[transition-state theory on r²SCAN+rVV10] a-SiO2 (4.1 OH/nm²), reaction [C2H3O2]* + MoOF4 → F* + [C2H3O2]MoOF3 at a full inhibitor layer of acetic acid (bound by AcOH + OH* → C2H3O2* + H2O; 3.4 per nm²), supercell area 1.45 nm², p_gas = 10 Pa (remark: not checked against measurements; one patch of a glass that a learned potential made; the slab has a lower form; with estimated vibrations): Arrhenius-form activation energy for release of the gaseous product from the surface at 400 °C = 0.96 eV, log10(ν_des / s⁻¹) of the gaseous product at 400 °C = 19.3, log10 of the first-order rate constant for desorption of the gaseous product in s⁻¹ at 400 °C = 12.1